First-principles data

When CaMnAsH [P4/nmm] is calculated with PBEsol+DMFT, the calculated electronic band gap is 0.00 eV.
We ran HISS on a (010) slab of orthorhombic Mn2Co3Al [Cmmm, no. 65] (11.9-Å-thick slab) and found that its calculated electronic band gap is 0.00 eV.
When a (10-10) slab of trigonal ScZr2N3 [P-3m1, no. 164] (8.3-Å-thick slab) is calculated with HSE06, the calculated electronic band gap is 0.00 eV.
We ran HSE06 on a slab cut parallel to the (10-10) plane of CrPdP (roughly 11 angstroms thick) and found that its calculated electronic band gap is 0.00 eV.
When a slab cut parallel to the (101) plane of HfTiSi (roughly 10 angstroms thick, using the ordered phase's crystallographic axes, outermost titanium atoms replaced by vanadium) is calculated with r²SCAN (remark: doubtful), the calculated electronic band gap is 0.00 eV.
We ran rMS-RPBEl on orthorhombic Zr2Fe8Si3Ge [Amm2, no. 38] and found that its calculated electronic band gap is 0.00 eV.
We ran HSEsol on a slab cut parallel to the (100) plane of Ba2TaAs3 (roughly 13 angstroms thick, using the ordered phase's crystallographic axes, outermost arsenic atoms replaced by phosphorus) and found that its calculated electronic band gap is 0.00 eV.
We ran HISS on a (10-10) slab of hexagonal GdAuSn [P63mc, no. 186] (4.0-Å-thick slab) and found that its calculated electronic band gap is 0.00 eV.